Computed values

* the reactant complex of the gas-phase protolysis BBr3 + HCOOH → BBr2OCHO + HBr, singlet: ωB97X-D3(BJ) H–Br separation for the bond created by the reaction 2.19 Å, Mayer bond order of the H–Br bond formed in the reaction 0.16
* an isolated pair of neutral Li and Na atoms, lowest electronic state found, classical scattering by the repulsive part of the potential, by centre-of-mass energy: scalar-relativistic CCSD(T) (remark: not checked against measurements) cross section for momentum transfer at an energy of 100 eV 1.23 Å², cross section for momentum transfer at an energy of 300 eV 0.536 Å², cross section for momentum transfer at an energy of 1000 eV 0.167 Å², cross section for momentum transfer at an energy of 3000 eV 0.0506 Å²
* Si(100)-(2×1) with one NH2 and one H coadsorbed on each dimer in a non-alternating arrangement along the row, Hf atom (in C9H24HfN3; bonded to 3 N, and to 2 N of the surface) of the adsorbed product of the step N-H* + Hf(NEtMe)4 → N-Hf(NEtMe)3* + HNEtMe, coverage 0.85 × 10¹⁴ cm⁻²: r2SCAN+rVV10 (remark: the product may have lower forms) distance from Hf to its nearest bonded N neighbour 2.04 Å, length of the longest hafnium–nitrogen bond 2.07 Å, minimum Hf–N bond distance to the substrate 2.12 Å, largest Hf(adsorbate)–N(surface) bond distance 2.50 Å, vertical offset Δz from the highest non-H atom of the pre-adsorption surface 1.5 Å
* substitutional F on the O site in amorphous In-Ga-O (In:Ga = 1:5), O site, pre-defect bonds to Ga of 1.85/1.85/1.89 Å, E_F = E_C, vs. ½F2 and ½O2: r²SCAN (remark: a learned potential made the glass; not checked against measurements; one site in one model) defect formation energy, q = +1 -0.13 eV